DFT results

Q: What does PBEsol on HSE06 geometries give for a Pd substitutional on Ga in β-Ga₂O₃ [C2/m] (charge 0, spin 1/2, on the Ga site with 6 O at a mean 2.00 Å, about C1 symmetry, nucleus: O with 2 Ga at 1.83 to 1.84 Å and 1 Pd at 2.00 Å, 2.0 Å from the atom with the most spin)?
A: The ¹⁷O isotropic hyperfine coupling constant is -13.7 MHz, the anisotropic ¹⁷O hyperfine coupling constant b (A∥ = a + 2b) is -1.97 MHz, the ¹⁷O CQ is 8.14 MHz and the net unpaired spin inside the atomic Voronoi polyhedron is 0.009 electrons.

Task: estimate the r2SCAN result for Sn-doped GaSb (F-43m, 5.5×10²⁰ cm⁻³, 3.12% of Sb sites substituted) (ordered array of charge-neutral dopants, undoped lattice constants from r2SCAN+rVV10) (remark: not checked against measurements).
Answer: Δ(E_VBM − EF) on switching on spin-orbit coupling for the pristine host in the rigid-band approximation (RBA) at the same p-type carrier density 0.173 eV

Task: estimate the r2SCAN+rVV10 result for Hf₀.₅Zr₀.₅O₂:(Si,Ce) in the polar Pca2₁ phase, on 6.25% and 6.25% of cation sites respectively (zero pressure, one Hf₁₄Zr₁₄Si₂Ce₂O₆₄ SQS).
Answer: mean Z* of Si 3.93 e, mean Z* of Hf 5.25 e, mean Z* of Zr 5.33 e, mean Z* of Ce 5.57 e and mean Z* of O -2.61 e

Q: What does r2SCAN give for an O atom (bonded to 1 In, 2 Ga and 1 Zn; 2.62 Å from the defect) at interstitial H (charge +1; as a hydroxyl; nearest metals Ga at 2.3 Å, In at 2.5 Å, Zn at 2.5 Å, In at 2.8 Å and In at 3.4 Å) in InGaZnO₄ (amorphous) (remark: not checked against measurements; a learned potential made the glass; includes a lasting rearrangement of the glass; without the cell's charged background, about 0.2 eV higher per unit of positive charge; with the core hole its sign may differ)?
A: The O 1s BE shift (initial state only) vs. mean O BE of the defect-free film is 0.09 eV and the initial-state O 1s core-level binding energy shift relative to the same atom in the defect-free structure is -0.27 eV.

Q: What does ωB97M-V//ωB97X-D3(BJ) give for the gas-phase reaction Hf(CH3)2Cp2 + SiH3OSiOSiH3 → Hf(Si(CH3)(OSiH3)2)(CH3)Cp2 (second reactant: a molecular model of a twofold Si, which is a silylene; surface modeled: silica) (remark: not checked against measurements)?
A: The ΔH‡ (298 K, singlet path, vs. separated reactants) is -18.0 kJ/mol.

Task: estimate the PBE0-D3(BJ)/SMD//B3LYP-D4 result for the Ti–O cleavage reaction TiF₃–OSi(OH)₃ + H₂O₂ in water (titanium silicate cluster model, O–O bond unbroken) (pathway with the entering group first bound to the metal, at 1 M etchant with 3 more explicit waters) (remark: this method missed its lab check; in ωB97M-V/SMD it lies below a neighboring minimum, so is no barrier from that side; includes the metal's uptake of water; the metal may hold too few waters; forms with a further bridge, which can be much lower, were left out).
Answer: Gibbs free energy of the second transition state (H transfer) relative to the separated reactants at 25 °C -12.0 kJ/mol, Gibbs free energy of TS3 (H transfer) relative to the separated reactants at 25 °C -18.1 kJ/mol and Gibbs free energy of the fourth transition state (H transfer) relative to the separated reactants at 25 °C -20.6 kJ/mol

Task: estimate the r2SCAN+rVV10 result for polar orthorhombic (Pca21) ZrO2 with Mg on 3.12% of the cation sites and Mo on 3.12% of the cation sites (stress-free, one quasi-random Zr30MgMoO64 cell, uniform polarization reversal with oxygen crossing the cation planes, through Pbcm) (remark: this method missed its lab check; real films switch at far lower fields).
Answer: homogeneous-switching coercive field from the path's steepest slope, forward 13.5 MV/cm and ideal coercive field from the steepest point of the switching energy profile, backward 13.5 MV/cm

Q: What does RPBE//rev-vdW-DF2 give for WCl₅* → WCl₄* + Cl* on the Si-terminated tetragonal WSi₂(112) surface with 3.2 N(CH₃)₂/nm² preadsorbed (supercell area of 1.24 nm²) (remark: only an estimate, as no saddle converged; the reactant is unbound in this method, so this means little)?
A: The reaction barrier measured from the adsorbed reactant is 0.15 eV.

Q: What does LAK on r2SCAN geometries give for an O atom (bonded to 3 In and 1 Zn; 2.92 Å from the defect) at an O vacancy holding two H (charge 0; as two H on metals; the missing O was bonded to 4 In; nearest metals In at 2.1 Å, In at 2.2 Å, In at 2.5 Å, In at 2.5 Å and Ga at 3.6 Å) in a-InGaZnO (In:Ga:Zn = 3:1:2) (remark: such values missed their lab check; a learned potential made the glass; the sign means little, as η is near 1)?
A: The ¹⁷O QCC (C_Q) is 2.55 MHz.

Task: estimate the LC-ωPBE-D3(BJ)/SMD//B3LYP-D4 result for the cleavage of the Si–O bond by aqueous H₂F₃⁻ in the Si(OSiH₃)₂(OH)-OH cluster model of SiO₂ (3 additional explicit water molecules, 1 M etchant, associative mechanism) (remark: this method missed its lab check; the change with temperature is unreliable).
Answer: base-10 logarithm of the per-bond Eyring rate in s⁻¹ at 80 °C and an etchant concentration of 1 mol L⁻¹ 2.7

Task: estimate the B3LYP-D4/C-PCM result for the third transition state in the aqueous cleavage of the Si-N bond of Si(OSiH3)3-NHSiH3 (a cluster model of silicon oxynitride) by F⁻ with NH4⁺ (3 further explicit waters, etchant at 1 mol/L, its parts already together, associative path; at this point: Si-N breaks).
Answer: distance between the central Si and the leaving N 2.518 angstrom and imaginary-mode frequency νi (magnitude) 149 cm-1

Q: What does ωB97M-V//ωB97X-D3(BJ) give for the product complex (PC) of the gas-phase protolysis reaction IrF₆ + CH₃C(O)OH → Ir(CH₃C(O)O)F₅ + HF (spin-3/2 state) (remark: not checked against measurements; strong spin-orbit coupling is left out)?
A: The ΔH_298 with respect to the isolated reactants is -20.8 kJ/mol.

Task: estimate the rev-vdW-DF2 result for the band of the umbrella of CH3 bonded to Si (2 modes per cell) at the reacting site after the step SiMe3(NMe2) → SiMe3* + NMe2* on clean MgO(100) slab (1.4 nm² surface cell) (remark: such values missed their lab check in r2SCAN+rVV10; the product may have lower forms).
Answer: harmonic band position averaged over modes with intensities as weights 1242 cm-1

Task: estimate the HSE06 + one-dimensional multiphonon theory result for a Pd substitutional on Sn in rutile SnO₂ [P4₂/mnm] (spin magnetic moments of 0 and 1 μB in charge states 0 and -1, respectively) (remark: such values missed their lab check badly, and real capture can be far faster).
Answer: electron capture cross-section σn at 300 K via direct multiphonon emission, defect charge q = 0 before capture 2.7e-19 cm², electron capture cross-section σn at 150 K via direct multiphonon emission, defect charge q = 0 before capture 8.4e-21 cm², electron capture cross-section σn at 450 K via direct multiphonon emission, defect charge q = 0 before capture 2e-18 cm², electron trapping coefficient at 300 K via direct multiphonon emission, trap charge state 0 prior to capture 6.7e-12 cm³/s and Eσ for electron capture near 300 K, initial charge state q = 0 0.14 eV

Task: estimate the PBEsol on r2SCAN geometries result for the recoil ejection of TiO from the surface of initially bare TiN(100), then modified (N replaced by 2 O: 8.4 per nm²) (kick along the outward normal to the group TiO as a whole with ligands that it shared with its neighbours, which has 3 Ti-O and 1 O-Ti bonds to the surface and whose Ti lies 0.61 Å below the highest atom, 0.71 nm² cell at 0 K) (remark: not checked against measurements).
Answer: neutral TiO removal energy at frozen geometry 13.45 eV

Task: estimate the HSE06 result for a Ge monovacancy near the interface between GeO₂ and Ge(001) (site with 4 bonded Ge neighbours, 2.1 Å into Ge from interface 1) (remark: one site in one model; the defect moves or rebonds away from this site).
Answer: net magnetic moment (spin only) in charge state -2 0.00 μ_B and d(Ge–Ge), shortest across the vacancy in the -2 charge state 2.51 angstrom